Computed values

According to r²SCAN+rVV10, 2L-Ta2Pd3Te5 (remark: this method failed a lab check: work of separation) has a work of separation of 0.353 J/m².